Calculated properties

Cs₃TlCo₂F₈ (No. 164); r²SCAN+U; dNN(Co–F) 1.88 angstrom; dNN(Tl–F) 2.66 angstrom; dNN(Cs–F) 2.76 angstrom
RbNa₃WO₅ (No. 12); r2SCAN meta-GGA; hole mass 3° off the a-axis 5.2 m₀; hole mass along the b-axis 6.8 m₀; hole effective mass at 3° from the normal to the ab plane 22 m₀
Ba₂ScMg₃Sn₄ (No. 115); r2SCAN meta-GGA; Bader partial charge averaged over Ba sites 1.24 e; Bader partial charge averaged over Sc sites 1.43 e; Bader partial charge averaged over Mg sites 1.43 e; Bader partial charge averaged over Sn sites -2.05 e
NaZnHSe (R-3m); r2SCAN meta-GGA; calculated band-gap energy 2.75 eV
BaCaPt₂As₂ (No. 164); r2SCAN meta-GGA; Ba 5d contribution to N(EF) in states per eV per Ba atom 0.34; Ca 3d contribution to N(EF) in states per eV per Ca atom 0.25; Pt 5d contribution to N(EF) in states per eV per Pt atom 0.61; As 4s contribution to N(EF) in states per eV per As atom 0.028; As 4p contribution to N(EF) in states per eV per As atom 0.81
Y6PtAs2Se3 (C2/m); r2SCAN meta-GGA; single-crystal elastic constant C46 -8.5 GPa
CsKMoBr6 (P312); r²SCAN+U+rVV10; average Bader volume of Cs 39.8 Å^3; average Bader volume of K 22.4 Å^3; average Bader volume of Mo 13.8 Å^3; average Bader volume of Br 41.4 Å^3
CsCu₅S₃ (No. 51); r2SCAN meta-GGA; electron effective mass along a 0.42 m₀; c-axis electron effective mass 0.49 m₀; electron effective mass me* along the b direction 3.6 m₀
NbPdCu (I4mm); r2SCAN meta-GGA; ρλ along the worst axis 9.78 ×10⁻¹⁶ Ω m²
RaMn₂O₃ (No. 71); r²SCAN+U shifted to the HSE06 gap; calculated blueshift of the absorption onset from the bandgap 0.96 eV; photon energy hν at the 10 per micron onset of direct absorption 4.67 eV; direct contribution to the absorption coefficient at 589 nm 0.00 per μm; ideal PCE at 0.5 μm absorber thickness (direct transitions only) 2.4 %
LaPN₂ (No. 15); r2SCAN meta-GGA; average Bader volume of La 19.6 Å^3; average Bader volume of P 15.8 Å^3; average Bader volume of N 17.3 Å^3
Sc13Hf3 (Amm2); r2SCAN meta-GGA; Bader partial charge averaged over Sc sites 0.64 e; Bader partial charge averaged over Hf sites -2.59 e
ordered Hf₀.₂₅Ti₀.₇₅N (No. 65); r2SCAN meta-GGA; Drude plasma frequency 6.80 eV; RMS Fermi velocity 6.61 ×10⁵ m/s; ρλ 7.30 ×10⁻¹⁶ Ω m²; ωp,min 6.61 eV; maximum plasma frequency 6.95 eV; ρ0λ along the best axis 7.10 ×10⁻¹⁶ Ω m²
CeRh₂Sn₂ (No. 129); r2SCAN meta-GGA; volumetric mass density 9.00 g/cc
ScMg₂Au₂ (No. 59); r2SCAN meta-GGA; heat of formation -0.58 eV per atom
CuAg₂Au₆ (No. 12); r2SCAN meta-GGA; interband ε2 at 3 eV 6.3; interband ε2 at 5 eV 4.5
BaYbAsBr (No. 160); r²SCAN+rVV10; saturation magnetisation μ_0M_s 0.005 T; spin polarization ratio at the Fermi level -72 %
Ba2SrCaPt (P4/mmm); r2SCAN meta-GGA; interband ε2 at 3 eV 4.9; interband ε2 at 5 eV 2.8
Y₂Co₂SiC (No. 71); r2SCAN meta-GGA; Drude plasma frequency 1.46 eV; RMS Fermi velocity 2.80 ×10⁵ m/s; ρλ 70.7 ×10⁻¹⁶ Ω m²; ωp,min 1.06 eV; maximum plasma frequency 1.95 eV; ρ0λ along the best axis 48.8 ×10⁻¹⁶ Ω m²
AuHfN (No. 166); HSE06 hybrid DFT; calculated band-gap energy 0.10 eV
CsCo2P6O18 (C2/m); r²SCAN+U; maximum sphere-projected spin moment 2.90 μ_B; avg. spin splitting (VBM − 1 eV to VBM) 0.004 eV; average spin splitting within 1 eV above the conduction band minimum 0.002 eV; maximum current spin polarization 24 %
CsPuGeTe₃ (No. 11); r²SCAN+rVV10 shifted to the HSE06 gap; calculated blueshift of the absorption onset from the bandgap 0.31 eV; photon energy hν at the 10 per micron onset of direct absorption 2.01 eV; direct contribution to the absorption coefficient at 589 nm 9.3 per μm; ideal PCE at 0.5 μm absorber thickness (direct transitions only) 24.9 %
Mg₂AgAl (No. 63); r2SCAN meta-GGA; mean atomic volume 18.9 A^3/atom
Sc₂CoZn (No. 123); r2SCAN meta-GGA; ρλ along the worst axis 27.7 ×10⁻¹⁶ Ω m²